| Compound | System | Functional | Remark | Result |
|---|---|---|---|---|
| a-Ga-Zn-O (cation ratio Ga:Zn = 1:2) | Zn atom (bonded to 4 O; 2.46 Å from the defect) at an O vacancy holding one H (charge -1; as H on metal; the missing O was bonded to 1 Ga and 2 Zn; nearest metals Zn at 1.5 Å, Ga at 1.6 Å, Zn at 1.9 Å, Ga at 3.2 Å and Zn at 3.2 Å) | LAK on r²SCAN geometries | such values missed their lab check; a learned potential made the glass; metals trap two of the electrons, and in HSE06 such forms are almost never as stable as charge +1 | C_Q (e²qQ/h) of ⁶⁷Zn 26.1 MHz |
| reaction Mo(CH2CHCH2)Cp(CO)2* → Mo(CH2CHCH2)Cp(CO)* + CO* on Mo(110) precovered with 11.4 H per nm² | 1.75 nm² cell | harmonic transition-state theory on rev-vdW-DF2 | this method missed its lab check on clean surfaces' barriers; an adsorbed state may be short-lived; the barrier may be far too high, as the top wasn't joined to the reactant; no saddle, as the path falls straight to the products; may be too fast, as any rise to the separated fragments isn't counted | 200 °C forward rate constant, log10(k/s⁻¹) 7.4; 300 °C forward rate constant, log10(k/s⁻¹) 8.5; 400 °C forward rate constant, log10(k/s⁻¹) 9.3 |
| interstitial carbon near the 4H-SiC(11-20)/SiO2 interface | 0.7 Å into the amorphous SiO2 from interface 2, bonded to 1 C + 1 O at charge +2, bonded to 1 O + 2 Si at charge -2 | DFT-r2SCAN | one site in one model; a lower electronic state wasn't relaxed; includes a wider rearrangement of the stack; the defect moves or rebonds away from this site; its depth differs with its charge; the same calculation in HSE06 missed its lab check | effective U for charge state -1 1.45 eV |
| uncoated rutile-phase TiO2(110) | ordered monolayer of the carboxylic acid C12H24O3 (R-COOH → RCOO* + H*, R = 11-hydroxyundecyl, H* on a surface anion), 2.61 molecules per nm², 1 per cell | rev-vdW-DF2 | this kind of calculation missed its lab check; sensitive to the slab's thickness; such changes were mostly too negative | ΔΦ (vacuum level shift, no band bending) -1.22 eV |